With RPBE, we obtain for off-center substitutional F at the Ni site in trigonal Al3Ni2 (space group P-3m1, No. 164) (remark: not checked against measurements; a lower pair with a displaced host atom isn't counted) a formation energy above that of the most favorable F site, at the Ni-rich extreme where the formation energy of a native defect falls to zero of 0.25 eV.